Computed values

1. ordered HgS₀.₅Se₀.₅ (P6₃mc): Stillinger-Weber (force field) softest optical mode frequency at q = 0 (negative if unstable) 32.80 1/cm
2. Hf₄RhZn (P4/mmm), +2% (001) biaxial strain: MACE-MPA-0 (machine-learned potential) (remark: without LO-TO splitting) ω_max(Γ) 155 1/cm